Computed values

layered hexagonal GaN co-doped with 4.17 cat% Zn and 4.17 cat% Ge, held flat, fully relaxed, single Ga₄₄Zn₂Ge₂N₄₈ SQS
functional: r2SCAN
remark: not checked against measurements
lattice parameter a: 3.301 Å
c-axis length: 4.752 Å

gaseous PCl2(NEt2), name: dichloro(diethylamino)phosphine
functional: G0W0@ωB97X-D3(BJ)//ωB97X-D3(BJ)
ionisation energy of occupied level 13, counted from the highest, degenerate levels grouped: 16.7 eV
ionisation energy of occupied level 14, counted from the highest, degenerate levels grouped: 16.8 eV
ionisation energy of occupied level 15, counted from the highest, degenerate levels grouped: 18.5 eV

cubic CuZn (Pm3̄m), tensile loading in the [111] direction, uniaxial stress state
functional: r2SCAN
remark: past the first instability in r2SCAN
minimum Cu–Zn distance at maximum stress among atoms that are neighbors in the unstrained crystal: 2.5 Å
longest Cu-Zn distance at maximum stress among pairs that are neighbours in the undeformed lattice: 2.97 Å
shortest interatomic distance d(Cu–Cu) at the highest stress for pairs that were neighbours before straining: 3.03 Å
maximum Cu-Cu distance at maximum stress among pairs that are neighbors at zero strain: 3.03 Å
shortest interatomic distance d(Zn–Zn) at the highest stress for pairs that were neighbours before straining: 3.03 Å
maximum Zn-Zn distance at maximum stress among pairs that are neighbors at zero strain: 3.03 Å

Si, defect pair of a H interstitial and a substitutional Pt impurity, most stable configuration of each charge state
functional: HSE06
remark: it may have changed its form
Ev-referenced +1/0 charge-state transition energy at +2% biaxial strain in the (001) plane, most favourable orientation: 0.195 eV

In-Ga-Zn oxide (amorphous, 1:4:1 metal atomic ratio), Ga atom (bonded to 4 O; 3.17 Å from the defect) at interstitial H (charge +1; as a hydroxyl; nearest metals Zn at 2.4 Å, Ga at 2.5 Å, Ga at 2.5 Å, In at 2.7 Å and In at 2.8 Å)
functional: HSE06 on r²SCAN geometries
remark: such values missed their lab check; a learned potential made the glass
⁷¹Ga quadrupole coupling C_Q (eQV_zz/h): 11.1 MHz

gas-phase silylation reaction YCl₃ + SiHCl₃ → Y(SiCl₃)Cl₂ + HCl
functional: ωB97X-D3(BJ)
remark: a species has a lower isomer; an atom bridges the metal and another atom in the product
r_Y–Si (new bond in product 1): 2.80 Å
MBO(Y–Si) for the new bond in the first product: 0.58
net atomic charge of Y in the first product by Hirshfeld partitioning: 0.68 e

surface decomposition of CH₂CHCH* to CH₂CCH* + H* on the Al termination of Ni₂Al₃(101̄1)
functional: rev-vdW-DF2
remark: this method missed its lab check
transition-state energy relative to the adsorbed reactant: 1.18 eV

Al-doped, O-deficient tetragonal Hf₀.₅Zr₀.₅O₂ (P42/nmc) with Al on 12.5% of cation sites and compensating vacancies on 3.12% of O sites, lattice-matched to the polar phase's (001) plane under +2% biaxial strain, own minimum-energy orientation, cation disorder from a single Hf₁₄Zr₁₄Al₄O₆₂ SQS
functional: r²SCAN+rVV10
remark: the tetragonal cell is distorted, and is tetragonal only on average
average bond distance of Hf to its bonded neighbors: 2.119 Å
average bond distance of Zr to its bonded neighbors: 2.153 Å

the gas-phase ion-pair formation e⁻ + TeCl(NHtBu) → Te(NHtBu)⁺ + Cl⁻ + e⁻
functional: ωB97M-V//ωB97X-D3(BJ)
remark: not checked against measurements; a ground state's spin is unsure; spin-contaminated
0 K thermochemical threshold energy: 6.69 eV

indium gallium oxide (amorphous, 1 In per 1 Ga), O atom (neighbours Ga at 1.89 Å (which has 5 O), Ga at 2.00 Å (5 O), In at 2.18 Å (7 O), In at 2.29 Å (6 O)), defect-free, melt-quenched sample 8
functional: r²SCAN ΔSCF
remark: not checked against measurements; a learned potential made the glass
core-electron binding energy shift ΔCEBE of O 1s from the O mean in the defect-free film: -0.12 eV

ZnInGaO4 (R3m), Sb on Zn's site, ordered model, charge +2, 1 unpaired electron, no free-carrier scattering, 1e20 defects/cm³, averaged over directions
functional: HSE06 (partly with r²SCAN force constants) + T-matrix and Boltzmann transport
remark: the same calculation in r2SCAN missed its lab check on dopants that give free carriers; the defect's scattering is probably a little low; leaves out scattering by the defect's spin or reorientation; the real, disordered material conducts heat much less well
lattice contribution to thermal conductivity at 300 K including boundary scattering with Lb = 20 nm: 4.55 W/(m·K)
lattice contribution to thermal conductivity at 300 K including boundary scattering with Lb = 100 nm: 6.62 W/(m·K)
lattice contribution to thermal conductivity at 300 K including boundary scattering with Lb = 1000 nm: 8.94 W/(m·K)

reaction Mo(CH2CHCH2)Cp(CO)2* → Mo(CH2CHCH2)(CO)2* + (Cp)* on Mo(321)
functional: rev-vdW-DF2
absolute value of the transition-state imaginary frequency, frozen slab: 67 1/cm
net Bader charge of the adsorbate at the transition state: -3.30 e
ZPE correction to the forward barrier: -0.09 eV

gaseous Mo(OOH)I3
functional: PW6B95-D3(BJ)//ωB97X-D3(BJ)
remark: the singlet is spin-contaminated, so the true gap may be twice this
singlet–triplet energy difference (singlet minus triplet): 29.7 kJ mol⁻¹

a single Cu adatom on Al(111) with Ga in a quarter of its top layer
functional: transition-state theory on PBEsol with r²SCAN+rVV10's prefactor
remark: not checked against measurements; the adatom is metastable, as it's lower once it enters or rearranges the surface; the added element's arrangement is assumed
rate constant k_hop(25 °C) per path, easiest direction: 8.1e+10 s⁻¹

substitutional C on an O site with added F near the amorphous Al₂O₃/amorphous InGaZnO₄ interface, at a depth of 1.2 Å in amorphous InGaZnO₄ from interface 1
functional: HISS
remark: one site in one model; one charge is only metastable; the glass itself may hold the carrier; a nearby site is lower; a lower state of another sort isn't counted; includes a wider rearrangement of the stack; its depth differs with its charge; the same calculation in HSE06 missed its lab check
ε(+3/-1) − E_VBM, a-InGaZnO₄: 3.71 eV

In-Ga-Zn oxide (amorphous, 3:2:1 metal atomic ratio), Zn atom (bonded to 4 O at 1.93 to 2.16 Å), defect-free, melt-quenched sample 6
functional: HSE06 on r²SCAN geometries
remark: such values missed their lab check; a learned potential made the glass
⁶⁷Zn quadrupole coupling C_Q (eQV_zz/h): 30.1 MHz